Calculations on Ba<sub>2</sub>CaLa<sub>2</sub>Ce<sub>3</sub>O<sub>12</sub> (Amm2, orthorhombic) with r²SCAN yield a bulk elastic modulus of 101 GPa.
In the lab, Bi2Te3 (R-3m) shows a thermal conductivity of 1.98 W/(m K) (p-type, conductivity 7.3e4 S/m). With Boltzmann equation in r2SCAN+rVV10, we obtain for rhombohedral Bi<sub>2</sub>Te<sub>3</sub> (R-3m, rhombohedral) (temperature: 300) an average lattice thermal conductivity at 300 K from the Boltzmann transport equation with r2SCAN of 1.72 W/m-K, a minimum over directions of the lattice thermal conductivity κ<sub>l</sub> at 300 K from r2SCAN Boltzmann transport of 0.74 W/m-K, a κ<sub>L</sub> anisotropy (max/min) at 300 K from the r²SCAN phonon BTE of 2.97, a mean ratio of phonon line width to phonon frequency at 300 K (DFT-BTE, r2SCAN) of 2.12 % and a wave-like tunneling fraction of the lattice thermal conductivity at 300 K from the Boltzmann transport equation with r2SCAN of 5.18 %.
With r²SCAN, we obtain for Co<sub>4</sub>AlSi<sub>6</sub>P (P-43m, cubic) a net magnetization of 0.00 μB per atom.
Calculations on HfRu<sub>2</sub>Ir<sub>2</sub>Ga<sub>3</sub> (I-42d, tetragonal) with Meep, on r2SCAN+rVV10 yield a contrast of the reticle's dense line/space pattern of 96.3 % and a mask ΔBF between two pitches of 5.6 nm.